First-principles data

Formula; Space group; Case; Method; Remark; Result; measured
L21 AlCo2Fe; -; +1% [001] uniaxial strain; vdW-DF-cx; -; net spin moment 1.24 Bohr magnetons per atom; unstrained AlCo2Fe (Heusler, Fm-3m): saturation moment per atom 1.3 μB (polycrystal, 4.2 K, SQUID magnetometry)
SnSi3O8; P2/m; +0.75% uniaxial strain along [001]; r2SCAN; -; computed electronic band gap 3.87 eV; -
matlockite (ClFPb); P4/nmm, tetragonal; -; AM05; -; "mean clamped-ion dielectric constant 4.661; isotropically averaged refractive index n(λ → ∞) 2.159; optical anisotropy Δn (n_e − n_o) -0.134"; refractive index 2.1 (matlockite, at 589 nm)
Mo2S3Te; Pmn21; -; PBE+D3(BJ); -; formation energy from the elements -0.81 eV atom⁻¹; -
rhombohedral strontium cyanamide; R-3m, rhombohedral; cell parameters taken from CaCN2; optB88-vdW; -; effective mass of electrons 0.56 m_0; -
trigonal Pb2Se3Sn; P-3m1, trigonal; external pressure of 1 GPa; MACE-MPA-0 (machine-learned potential); -; mean atomic volume 28.7 Å^3/atom; -
MgZnGa4O8; F-43m; -; PET-OMat-S (machine-learned potential); -; mean atomic volume 10.8 Å^3/atom; -
alpha-GeTe; R3m; -; PET-OMAD-S (machine-learned potential); without LO-TO splitting; top zone-centre optical mode 105 cm^-1; highest zone-centre phonon 140 cm⁻¹ (rhombohedral, A1 mode, Raman)
tetragonal zirconium oxysulfide; I-4m2, tetragonal; -; PBE; -; effective mass of electrons 0.18 m_0; -
tetragonal C2NbTa; P4/mmm, tetragonal; -; AM05; without LO-TO splitting; top zone-centre optical mode 619 cm^-1; -
orthorhombic titanium monosilicide; Cmmm, orthorhombic; +0.8% equibiaxial strain in (010); PBE; -; mean atomic volume 14.6 Å^3/atom; -
VSi; Cmmm; -; MACE-MPA-0 (machine-learned potential); without LO-TO splitting; top zone-centre optical mode 347 cm^-1; -
GaAlSb2; P-4m2; -; PBEsol; -; computed min. direct gap 0.594 eV; -
InGa5P6; Cm; +1.5% biaxial strain in the (001) plane; PBE0@PBE; -; computed electronic band gap 2.40 eV; -
monoclinic AlN6Sc3Y2; Cm, monoclinic; -; revTPSS; -; mean atomic volume 12.3 Å^3/atom; -
tetragonal V4Zn5; I4/mmm, tetragonal; -1.6% equibiaxial strain in (001); AM05; -; average DOS within approximately ±0.2 eV of the Fermi level 0.714 states/eV per atom; -
cubic CdPbTe2; Fd-3m, cubic; -; PET-MAD-S 1.6 (machine-learned potential); -; mean atomic volume 31.4 Å^3/atom; -
hexagonal Ba3GaO7P; P63mc, hexagonal; -; r2SCAN; -; "ρ_calc 4.815 g/cc; mean nearest-neighbour (NN) spacing 1.875 angstrom; a-axis lattice constant 5.900 angstrom; c 14.29 angstrom; average nearest-neighbor distance at the 3-coordinate Ga site 1.767 angstrom"; -
Hf2Zr3Ti2N7; C2/m; -2% uniaxial strain along [001]; SevenNet-0 (machine-learned potential); -; "strain-induced change in total energy 4.618 meV per atom; uniaxial stress (tension positive) -6.565 GPa"; -
rhombohedral SiTe3Zn; R3c, rhombohedral; -; MACE-MPA-0 (machine-learned potential); -; "elastic constant C11 50.76 GPa; elastic constant C12 55.58 GPa; elastic constant C13 34.38 GPa; elastic constant C33 62.63 GPa; elastic constant C44 -5.50 GPa"; -
tetragonal Ca2O6SnTi; P4mm, tetragonal; -; SCAN; -; computed electronic band gap 2.51 eV; -
trigonal Sb2SrZn2; P-3m1, trigonal; -; PBE; doubtful; average DOS within approximately ±0.2 eV of the Fermi level 0.041 states/eV per atom; -
α-Si3N4; P31c; -1% biaxial strain in the (0001) plane; GFN1-xTB (tight binding); -; effective mass of electrons 0.94 m_0; Si3N4 (amorphous): electron mass 0.5 m_e (film, approximate value)
cubic Ba2O6RuZr; Fm-3m, cubic; -3% equibiaxial strain in (001); PBEsol; -; computed electronic band gap 0.00 eV; -
NbGe2; I4/mmm; at 3 GPa; PBEsol; -; lowest zone-center optical phonon frequency (negative if imaginary) 172.4 cm^-1; -
tetragonal HfO6Sr2Ti; P4/mmm, tetragonal; P4/mmm configuration, 67% heteroatomic pairs; PBE; -; "ρ_calc 6.255 g/cc; mean nearest-neighbour (NN) spacing 2.161 angstrom"; -
zirconium diselenide; -; freestanding sheet, +3% in-plane uniaxial strain perpendicular to the shortest lattice vector; PET-MAD-S 1.6+D3(BJ) (machine-learned potential); -; "strain-induced change in total energy 7.677 meV per atom; 2D uniaxial stress σ (positive in tension) 1.948 N/m"; -
Zr2SnPtSe8; -; sheet, +0.8% uniaxial strain along a shortest lattice vector; PBE; -; valence band maximum below the vacuum level 5.43 eV; -
LiZnP; F-43m; +0.75% uniaxial strain along [110]; PBEsol; -; static ε_r 15.3; unstrained LiZnP (zincblende, F-43m): static permittivity 9.6
ErTiC4; Pmmm; -; PBEsol; -; mean atomic volume 9.2 Å^3/atom; -
tetragonal CaCuO2; P4/mmm, tetragonal; -; PBEsol; -; "average DOS within approximately ±0.2 eV of the Fermi level 0.175 states/eV per atom; ⟨v_F⟩ 6.715 10⁵ m/s"; -
rhombohedral AlInSb2; R3m, rhombohedral; -; revPBE; -; mean atomic volume 33.6 Å^3/atom; -